Task: estimate the rSCAN result for Be2TeO [Cm] (remark: doubtful: it includes the strain energy of another functional's geometry).
Answer: mixing energy relative to BeO and BeTe in the P63mc structure 329.2 meV/atom